Calculated properties

When SiMe3(NEt2) adsorbed on hydroxylated anatase TiO2(001), with 4.7 terminal OH per nm² (molecularly adsorbed at 0.78 per nm²) is calculated with RPBE-D3//r²SCAN+rVV10 (remark: not checked against measurements; the real surface's reconstruction is left out; at best metastable, as a reacted form is lower in r2SCAN+rVV10), the adsorption energy (negative if bound) is -0.85 eV.

When N2H4 on p(2×2)-O/Ru(0001), 0.25 ML O in hcp hollows (molecularly adsorbed at 0.99 per nm²) is calculated with vdW-DF2 (remark: not checked against measurements), the adsorption energy (negative if bound) is -1.33 eV.

When HF on the Si(100)-(2×1):F surface, one F on every dimer atom (molecularly adsorbed at 0.85 per nm²) is calculated with rev-vdW-DF2//r²SCAN+rVV10 (remark: not checked against measurements), the adsorption energy (negative if bound) is -0.34 eV.

We ran HSE06-D3//r²SCAN+rVV10 on HF on fluorinated α-Al2O3(1-102), terminal F density 8.2 nm⁻², bridging F density 8.2 nm⁻² (molecularly adsorbed at 0.82 per nm²) (remark: not checked against measurements; partly dissociated, with a bond stretched by over 18%; the surface is metastable, as it has a lower form; a bond of the surface opens) and found that its adsorption energy (negative if bound) is -1.30 eV.

We ran RPA+rSE@PBEsol//r²SCAN+rVV10 on HfCl4 adsorbed on amorphous SiO2 with 2.1 OSiMe3 and 2.1 OH per nm² (coverage 0.69 per nm², intact) (remark: not checked against measurements; distant slab atoms move, so it may depend on the cell's size; one small patch, and a learned potential made the glass; the surface is metastable, as it has a lower form) and found that its adsorption energy (negative if bound) is -1.46 eV.

We ran RPBE-D3//r²SCAN+rVV10 on acetone adsorbed on amorphous Si2N2O with 1.7 NH2, 3.4 OH and 3.4 NH per nm² (coverage 0.85 per nm², intact) (remark: not checked against measurements; one small patch, and a learned potential made the glass; the surface is metastable, as it has a lower form) and found that its adsorption energy (negative if bound) is -0.72 eV.

We ran rev-vdW-DF2//r²SCAN+rVV10 on NH3 adsorbed on β-Si3N4(0001) with 6.0 Cl and 6.0 NH per nm² (coverage 0.67 per nm², intact) (remark: not checked against measurements) and found that its adsorption energy (negative if bound) is -0.16 eV.

We ran rev-vdW-DF2 on AlEt3 adsorbed on bare Ni(111) (molecularly adsorbed at 1.20 per nm²) (remark: the same calculation in r2SCAN+rVV10 missed its lab check; counts from the monomer, though the vapour can be largely dimers; at best metastable, as a reacted form is lower in r2SCAN+rVV10) and found that its adsorption energy (negative if bound) is -1.87 eV.

We ran rev-vdW-DF2 on AlClI2 adsorbed on Al-terminated Al3Ti(110) (remark: this method missed its lab check; some starts fell apart, so it may be short-lived) and found that its adsorption energy (negative if bound) is -2.33 eV and its formation energy (against Al(s), HCl(g), HI(g) and H2(g)) is -5.13 eV.

When SiH4 adsorbed on fluorinated MgO(111), with 13.1 bridging F per nm² (molecularly adsorbed at 1.09 per nm²) is calculated with rev-vdW-DF2//r²SCAN+rVV10 (remark: not checked against measurements), the adsorption energy (negative if bound) is -0.15 eV.

We ran ωB97M-V//r²SCAN+rVV10 on ZrCl4/aminated m-HfO2(001) (3.8 μ-NH2 and 3.8 μ-OH per nm²) (molecularly adsorbed at 0.95 per nm²) (remark: not checked against measurements; the surface is metastable, as it has a lower form) and found that its adsorption energy (negative if bound) is -2.58 eV.

We ran vdW-DF2 on AlMe3 adsorbed on bare TiN(111), ending in Ti (molecularly adsorbed at 1.08 per nm²) (remark: the same calculation in r2SCAN+rVV10 missed its lab check; the program warned about an electronic state; may include a change of the slab's magnetic state; counts from the monomer, though the vapour can be largely dimers; at best metastable, as a reacted form is lower in r2SCAN+rVV10) and found that its adsorption energy (negative if bound) is -1.43 eV.

When SiH2Cl2 on the unhydroxylated, clean rutile SnO2(110) slab (molecularly adsorbed at 0.78 per nm²) is calculated with RPBE-D3//r²SCAN+rVV10 (remark: not checked against measurements; depends on the slab's thickness; at best metastable, as a reacted form is lower in r2SCAN+rVV10), the adsorption energy (negative if bound) is -0.73 eV.

When SiCl4 adsorbed on a free monolayer of WSe2 (coverage 0.66 per nm², intact) is calculated with RPA@PBEsol//r²SCAN+rVV10 (remark: not checked against measurements), the adsorption energy (negative if bound) is -0.33 eV.

When Al(CH3CH(CH2)CH3)2(N(CH3)2) adsorbed on Al-terminated Al3Ta(110) is calculated with r²SCAN+rVV10//rev-vdW-DF2 (remark: the same calculation in rev-vdW-DF2 missed its lab check), the adsorption energy (negative if bound) is -2.28 eV and the formation energy (against Al(s), CH4(g), NH3(g) and H2(g)) is 5.35 eV.

When dicobalt hexacarbonyl tert-butylacetylene adsorbed on bare Cu(111) (molecularly adsorbed at 0.67 per nm²) is calculated with r²SCAN+rVV10 (remark: this method missed its lab check; partly dissociated, with a bond stretched by over 18%), the adsorption energy (negative if bound) is -2.26 eV.

We ran r²SCAN+rVV10//rev-vdW-DF2 on Cl(ads) as an atomic adsorbate on Si-terminated TaSi2(10-12) (remark: the same calculation in rev-vdW-DF2 missed its lab check) and found that its adsorption energy (negative if bound) is -3.72 eV and its formation energy (against HCl(g) and H2(g)) is -1.45 eV.

When CO on the mono-H-terminated diamond(100)-(2×1) surface, one H per dimer atom (molecularly adsorbed at 0.99 per nm²) is calculated with rev-vdW-DF2//r²SCAN+rVV10 (remark: not checked against measurements), the adsorption energy (negative if bound) is -0.10 eV.

We ran vdW-DF2 on BF3 adsorbed on θ-TaN(0001), with a full layer of NH in the places of the next N (coverage 1.12 per nm², intact) (remark: not checked against measurements; an idealized termination; a bond of the surface opens) and found that its adsorption energy (negative if bound) is -0.39 eV.

When aniline adsorbed on Si0.5Ge0.5(100), with OH on each dimer's Si and H on its Ge, on alternate sides of the row (molecularly adsorbed at 0.82 per nm²) is calculated with ωB97M-V//r²SCAN+rVV10 (remark: not checked against measurements; one random arrangement of the alloy), the adsorption energy (negative if bound) is -0.79 eV.

When HfCl4 on the fully Si–H terminated 4H-SiC(0001) surface (molecularly adsorbed at 1.02 per nm²) is calculated with r²SCAN+rVV10 (remark: not checked against measurements), the adsorption energy (negative if bound) is -0.32 eV.

When CH3CHCH2 on tetragonal MoSi2(112) with Si termination is calculated with rev-vdW-DF2 (remark: this method missed its lab check), the adsorption energy (negative if bound) is -1.26 eV and the formation energy (against CH4(g) and H2(g)) is 1.57 eV.

We ran rev-vdW-DF2 on BCl3 on clean Pd(111) (molecularly adsorbed at 0.95 per nm²) (remark: the same calculation in r2SCAN+rVV10 missed its lab check) and found that its adsorption energy (negative if bound) is -1.26 eV.

We ran RPA@PBEsol//r²SCAN+rVV10 on HF adsorbed on the clean NiSi(010) surface, indexed in the Pnma setting with b shortest (molecularly adsorbed at 0.89 per nm²) (remark: not checked against measurements; the thin slab distorts; the surface is metastable, as it has a lower form; at best metastable, as a reacted form is lower in r2SCAN+rVV10) and found that its adsorption energy (negative if bound) is -0.11 eV.

When SiHF3 on the Si-terminated C49-TiSi2(021) surface (a < c < b) is calculated with r²SCAN+rVV10//rev-vdW-DF2 (remark: the same calculation in rev-vdW-DF2 missed its lab check), the adsorption energy (negative if bound) is -0.23 eV and the formation energy (against HF(g), SiH4(g) and H2(g)) is -4.38 eV.

When surface-bound NbBr4 on silicon-terminated NbSi2(10-12) is calculated with optB88-vdW//rev-vdW-DF2 (remark: the same calculation in rev-vdW-DF2 missed its lab check), the adsorption energy (negative if bound) is -3.16 eV and the formation energy (against Nb(s), HBr(g) and H2(g)) is -6.06 eV.

We ran RPBE-D3//r²SCAN+rVV10 on HCOOH adsorbed on bare β-Ga2O3(010) (coverage 0.73 per nm², intact) (remark: the surface is metastable, as it has a lower form; at best metastable, as a reacted form is lower in r2SCAN+rVV10; a bond of the surface opens) and found that its adsorption energy (negative if bound) is -1.57 eV.

We ran r²SCAN+rVV10//rev-vdW-DF2 on SiF2 adsorbed on Ir(111) (remark: the same calculation in rev-vdW-DF2 missed its lab check) and found that its adsorption energy (negative if bound) is -3.80 eV and its formation energy (against HF(g), SiH4(g) and H2(g)) is -4.66 eV.

We ran r²SCAN+rVV10 on SiH4 adsorbed on fluorinated monoclinic ZrO2(001) with 7.5 bridging F per nm² (molecularly adsorbed at 0.93 per nm²) (remark: not checked against measurements) and found that its adsorption energy (negative if bound) is -0.42 eV.

We ran optB88-vdW//rev-vdW-DF2 on Co(0001) with adsorbed CHCCHO (remark: the same calculation in rev-vdW-DF2 missed its lab check) and found that its adsorption energy (negative if bound) is -3.21 eV and its formation energy (against CH4(g), H2O(g) and H2(g)) is 3.57 eV.

When the C(CHCH2)CHCHCHCHCH ring adsorbed on Mo(321) is calculated with optB88-vdW//rev-vdW-DF2 (remark: the same calculation in rev-vdW-DF2 missed its lab check), the adsorption energy (negative if bound) is -3.63 eV and the formation energy (against CH4(g) and H2(g)) is 5.16 eV.